r2SCAN+rVV10 gives Br4 Cl2 Zr3 (P3m1) a mean Bader basin volume (Zr) of 16.4 Å³, a mean Bader basin volume (Br) of 28.9 Å³ and a mean Bader basin volume (Cl) of 26.3 Å³. DFT (r2SCAN) predicts that Al1 B1 Mg2 O5 (Pbam) has a mean Bader basin volume (Mg) of 4.4 Å³, a mean Bader basin volume (Al) of 3.3 Å³, a mean Bader basin volume (B) of 1.5 Å³ and a mean Bader basin volume (O) of 13.4 Å³. DFT (r2SCAN) predicts that O7 P2 Yb2 (C2/m) has a mean Bader basin volume (Yb) of 15.7 Å³, a mean Bader basin volume (P) of 2.8 Å³ and a mean Bader basin volume (O) of 15.7 Å³. DFT (r2SCAN) gives Rh3 Y1 (R-3m) a mean Bader basin volume (Y) of 14.6 Å³ and a mean Bader basin volume (Rh) of 17.9 Å³. DFT (r2SCAN) gives C1 Ge3 Pr5 (P63/mcm) a mean Bader basin volume (Pr) of 22.6 Å³, a mean Bader basin volume (Ge) of 34.9 Å³ and a mean Bader basin volume (C) of 18.6 Å³. DFT (r2SCAN) gives SrCm2O4 (Cmcm) a mean Bader basin volume (Sr) of 16.9 Å³, a mean Bader basin volume (Cm) of 17.5 Å³ and a mean Bader basin volume (O) of 15.3 Å³. DFT (r2SCAN) predicts that EuAuIn4 (Cmcm) has a mean Bader basin volume (Eu) of 22.0 Å³, a mean Bader basin volume (Au) of 26.2 Å³ and a mean Bader basin volume (In) of 25.3 Å³. r2SCAN+rVV10 predicts that K4 Pu3 Se8 Zr1 (R-3m) has a mean Bader basin volume (K) of 21.4 Å³, a mean Bader basin volume (Pu) of 22.1 Å³, a mean Bader basin volume (Zr) of 14.5 Å³ and a mean Bader basin volume (Se) of 37.2 Å³. DFT (r2SCAN) gives In5 Rb1 S8 (C2/m) a mean Bader basin volume (Rb) of 29.1 Å³, a mean Bader basin volume (In) of 15.8 Å³ and a mean Bader basin volume (S) of 28.8 Å³. DFT (r2SCAN) predicts that Ga3 Mg8 (P-1) has a mean Bader basin volume (Mg) of 8.5 Å³ and a mean Bader basin volume (Ga) of 51.2 Å³. r2SCAN+rVV10 gives Hf2 Mg1 Na2 Te6 (C2/m) a mean Bader basin volume (Na) of 10.0 Å³, a mean Bader basin volume (Mg) of 6.7 Å³, a mean Bader basin volume (Hf) of 14.9 Å³ and a mean Bader basin volume (Te) of 45.9 Å³. DFT (r2SCAN) gives Lu5 O1 Si3 (I4/mcm) a mean Bader basin volume (Lu) of 15.7 Å³, a mean Bader basin volume (Si) of 30.5 Å³ and a mean Bader basin volume (O) of 12.7 Å³. DFT (r2SCAN) gives Ba3 Ca1 O9 Sb2 (P-3m1) a mean Bader basin volume (Ba) of 22.5 Å³, a mean Bader basin volume (Ca) of 10.6 Å³, a mean Bader basin volume (Sb) of 9.0 Å³ and a mean Bader basin volume (O) of 13.7 Å³. DFT (r2SCAN) gives Rh2 Y1 (Fd-3m) a mean Bader basin volume (Y) of 14.6 Å³ and a mean Bader basin volume (Rh) of 19.1 Å³. DFT (r2SCAN) predicts that CrPt3Cu2 (Cmmm) has a mean Bader basin volume (Cr) of 9.5 Å³, a mean Bader basin volume (Pt) of 17.4 Å³ and a mean Bader basin volume (Cu) of 10.3 Å³. DFT (r2SCAN) predicts that Ga1 Ir2 Y4 (R-3m) has a mean Bader basin volume (Y) of 16.4 Å³, a mean Bader basin volume (Ir) of 36.5 Å³ and a mean Bader basin volume (Ga) of 23.3 Å³. DFT (r2SCAN) predicts that Bi4 O11 V2 (Cm) has a mean Bader basin volume (Bi) of 18.7 Å³, a mean Bader basin volume (V) of 7.3 Å³ and a mean Bader basin volume (O) of 13.9 Å³. DFT (r2SCAN) predicts that Mg1 Ni1 Zr1 (Cmcm) has a mean Bader basin volume (Mg) of 16.5 Å³, a mean Bader basin volume (Zr) of 17.4 Å³ and a mean Bader basin volume (Ni) of 21.6 Å³. DFT (r2SCAN) gives Y2Co5Ga2 (R-3m) a mean Bader basin volume (Y) of 14.8 Å³, a mean Bader basin volume (Co) of 15.2 Å³ and a mean Bader basin volume (Ga) of 14.8 Å³. DFT (r2SCAN) gives Al3 Mn1 Sr1 (Pm-3m) a mean Bader basin volume (Sr) of 19.5 Å³, a mean Bader basin volume (Mn) of 33.9 Å³ and a mean Bader basin volume (Al) of 17.4 Å³. DFT (r2SCAN) gives Ga1 Y5 Zn4 (P4/mmm) a mean Bader basin volume (Y) of 17.5 Å³, a mean Bader basin volume (Zn) of 27.5 Å³ and a mean Bader basin volume (Ga) of 29.3 Å³. r2SCAN+rVV10 predicts that Ba1 Ga1 La1 Se4 (P21/m) has a mean Bader basin volume (Ba) of 27.7 Å³, a mean Bader basin volume (La) of 22.2 Å³, a mean Bader basin volume (Ga) of 13.2 Å³ and a mean Bader basin volume (Se) of 34.5 Å³. DFT (r2SCAN) predicts that F1 Li1 N8 Si4 Sr4 (P4nc) has a mean Bader basin volume (Li) of 2.7 Å³, a mean Bader basin volume (Sr) of 17.3 Å³, a mean Bader basin volume (Si) of 3.1 Å³, a mean Bader basin volume (N) of 17.5 Å³ and a mean Bader basin volume (F) of 14.2 Å³. DFT (r2SCAN) gives Cd1 O6 Rb2 Se2 (R-3m) a mean Bader basin volume (Rb) of 24.0 Å³, a mean Bader basin volume (Cd) of 14.6 Å³, a mean Bader basin volume (Se) of 15.2 Å³ and a mean Bader basin volume (O) of 15.9 Å³. DFT (r2SCAN) gives Pt1 Ru1 Sn2 Ta2 (I-42d) a mean Bader basin volume (Ta) of 16.1 Å³, a mean Bader basin volume (Ru) of 21.4 Å³, a mean Bader basin volume (Pt) of 24.7 Å³ and a mean Bader basin volume (Sn) of 20.4 Å³. DFT (r2SCAN) predicts that Co3 Ni2 (R-3m) has a mean Bader basin volume (Co) of 10.6 Å³ and a mean Bader basin volume (Ni) of 10.7 Å³. DFT (r2SCAN) predicts that MgRuAs (Pnma) has a mean Bader basin volume (Mg) of 5.9 Å³, a mean Bader basin volume (Ru) of 21.0 Å³ and a mean Bader basin volume (As) of 21.4 Å³. DFT (r2SCAN) gives Rb2Al2O(AsO4)2 (P-1) a mean Bader basin volume (Rb) of 27.8 Å³, a mean Bader basin volume (Al) of 3.5 Å³, a mean Bader basin volume (As) of 7.8 Å³ and a mean Bader basin volume (O) of 18.5 Å³. DFT (r2SCAN) predicts that As2 Fe1 Nb2 Ru1 (Pm) has a mean Bader basin volume (Nb) of 14.3 Å³, a mean Bader basin volume (Fe) of 12.8 Å³, a mean Bader basin volume (Ru) of 17.7 Å³ and a mean Bader basin volume (As) of 19.4 Å³. r2SCAN+rVV10 gives As1 Ba1 Bi1 Ca2 (P4mm) a mean Bader basin volume (Ba) of 34.5 Å³, a mean Bader basin volume (Ca) of 17.1 Å³, a mean Bader basin volume (Bi) of 73.7 Å³ and a mean Bader basin volume (As) of 57.1 Å³. DFT (r2SCAN) gives Hf2NiAs2 (P63/mmc) a mean Bader basin volume (Hf) of 14.0 Å³, a mean Bader basin volume (Ni) of 13.1 Å³ and a mean Bader basin volume (As) of 22.0 Å³. DFT (r2SCAN) predicts that LiBO2 (P21/c) has a mean Bader basin volume (Li) of 3.0 Å³, a mean Bader basin volume (B) of 1.5 Å³ and a mean Bader basin volume (O) of 16.2 Å³.